First-principles data

At the r²SCAN+SOC level, the (110) facet of ZrTiMoPd (F-43m, cubic) (thickness t = 6.8 Å) shows an electron work function of 4.32 eV.
At the DFT (r2SCAN) level, a (110) surface slab of Fe2PtAu (≈8-Å-thick layer) shows an electron work function of 4.91 eV.
According to HSE03, the (11-20) facet of BaAu3Si (R3m, rhombohedral) (thickness t = 6.8 Å) (remark: doubtful: the cells may differ in a second way, such as a distortion that only some of them made, so their differences needn't come from the stated change) has an electron work function of 3.72 eV.
At the DFT (r2SCAN) level, the (100) surface of V5Ga3 (I-4m2) (9.1 Å film) shows an electron work function of 4.50 eV.
At the hybrid DFT (HSE06) level, the (110) facet of CaMgAu2 (P4/mmm, tetragonal) (thickness t = 4.8 Å) shows an electron work function of 3.10 eV.
According to DFT (PBEsol), the (11-20) surface of Zr2S (P-3m1) (3.5 Å film) has an electron work function of 3.70 eV.
According to hybrid DFT (HSE06), the (10-10) facet of Mg3Y3PtSi2 (P-62m, hexagonal) (thickness t = 6.2 Å) has an electron work function of 2.95 eV.
At the r²SCAN+rVV10 level, the (110) surface of Ir3Ni (P4/mmm) (3.8 Å film) shows an electron work function of 5.65 eV.
According to DFT (PBEsol), a (100) film of FePtNi (about 8 Å thick (on the ordered crystal's own axes)) has an electron work function of 5.14 eV.
At the EV93 level, the (010) surface of ScHf5C6 (C2/m) (14.7 Å film) shows an electron work function of 3.27 eV.
At the DFT (r2SCAN) level, the (010) facet of Fe9Ge (C2/m, monoclinic) (thickness t = 4.0 Å) shows an electron work function of 4.64 eV.
At the DFT (r2SCAN) level, the (001) facet of YScIr (Pnma, orthorhombic) (thickness t = 12.8 Å) shows an electron work function of 3.03 eV.